{"compound": "HoN", "space_group": "No. 225", "method": "DFT-r2SCAN", "low-frequency dielectric constant": 102.0}
{"compound": "CoKCs2F6", "space_group": "No. 71", "method": "r2SCAN+U and HSE06", "low-frequency dielectric constant": 6.9}
{"compound": "PdNiO3", "space_group": "No. 148", "method": "r2SCAN+U and HSE06", "low-frequency dielectric constant": 11.1}
{"compound": "Ga7AlP8", "space_group": "F-43m", "method": "DFT-r2SCAN", "low-frequency dielectric constant": 11.2}
{"compound": "Ca3CoSe4O12", "space_group": "No. 88", "method": "r2SCAN+U and HSE06", "low-frequency dielectric constant": 7.7}
{"compound": "ZrNF", "space_group": "No. 166", "method": "DFT-r2SCAN", "low-frequency dielectric constant": 21.4}
{"compound": "W2CuYO8", "space_group": "No. 2", "method": "DFT-r2SCAN", "low-frequency dielectric constant": 17.2}
{"compound": "ZnMgTe2", "space_group": "No. 31", "method": "r2SCAN and r2SCAN+rVV10", "low-frequency dielectric constant": 8.7}
{"compound": "RbAuO2", "space_group": "Cmcm", "method": "DFT-r2SCAN", "low-frequency dielectric constant": 5.8}
{"compound": "trigonal Ga2FeS4", "method": "r2SCAN+rVV10 and PBEsol+U", "low-frequency dielectric constant": 9.6}
{"compound": "TiKCs2F6", "space_group": "No. 71", "method": "r2SCAN+U and HSE06", "low-frequency dielectric constant": 7.5}
{"compound": "HoLiS2", "space_group": "No. 166", "method": "DFT-r2SCAN", "low-frequency dielectric constant": 18.4}
{"compound": "MgGe2O5", "space_group": "No. 2", "method": "DFT-r2SCAN", "low-frequency dielectric constant": 11.9}
{"compound": "UCs2O4", "space_group": "No. 139", "method": "DFT-r2SCAN", "low-frequency dielectric constant": 12.0}
{"compound": "SiTe", "space_group": "Cm", "method": "r2SCAN and r2SCAN+rVV10", "low-frequency dielectric constant": 12.5}
{"compound": "CrBiO4", "space_group": "No. 63", "method": "r2SCAN+U and HSE06", "remark": "has imaginary modes", "low-frequency dielectric constant": 26.2}
{"compound": "BiCrAsO6", "space_group": "C2", "method": "r2SCAN+U and HSE06", "low-frequency dielectric constant": 33.3}
{"compound": "K2P2O5F2", "space_group": "C2/c", "method": "DFT-r2SCAN", "low-frequency dielectric constant": 4.5}
{"compound": "NiCa2TeO6", "space_group": "No. 14", "method": "r2SCAN+U and HSE06", "low-frequency dielectric constant": 12.5}
{"compound": "CoNiZnF6", "space_group": "No. 163", "method": "r2SCAN+U and HSE06", "low-frequency dielectric constant": 6.0}
{"compound": "CaC2O4", "space_group": "Pmna", "method": "DFT-r2SCAN", "low-frequency dielectric constant": 4.3}
{"compound": "Sc2Pd2O7", "space_group": "No. 227", "method": "DFT-r2SCAN", "low-frequency dielectric constant": 20.2}
{"compound": "InZnAgTe3", "space_group": "No. 8", "method": "r2SCAN and r2SCAN+rVV10", "low-frequency dielectric constant": 11.6}
{"compound": "CsCu3O2", "space_group": "P-3m1", "method": "DFT-r2SCAN", "low-frequency dielectric constant": 8.0}
{"compound": "AlIn2As3", "space_group": "No. 119", "method": "r2SCAN and r2SCAN+rVV10", "low-frequency dielectric constant": 13.1}
{"compound": "LiBaSb", "space_group": "P63/mmc", "method": "r2SCAN and r2SCAN+rVV10", "low-frequency dielectric constant": 19.3}
{"compound": "Ge(SeO3)2", "space_group": "P21/c", "method": "DFT-r2SCAN", "low-frequency dielectric constant": 7.4}
{"compound": "Cs2Al2O(AsO4)2", "space_group": "P-1", "method": "DFT-r2SCAN", "low-frequency dielectric constant": 6.3}
{"compound": "Ru2MgO6", "space_group": "No. 136", "method": "PBEsol+U", "low-frequency dielectric constant": 27.3}
{"compound": "1T-TiS2", "space_group": "No. 164", "method": "r2SCAN and r2SCAN+rVV10", "low-frequency dielectric constant": 107.0, "expt.": "static permittivity 80.1 (in the basal plane, lattice plus electronic part, without free carriers, infrared reflectivity)"}
{"compound": "YCN2F", "space_group": "No. 11", "method": "DFT-r2SCAN", "low-frequency dielectric constant": 10.6}
{"compound": "Fe2AgF8", "space_group": "No. 12", "method": "r2SCAN+U and HSE06", "low-frequency dielectric constant": 8.7}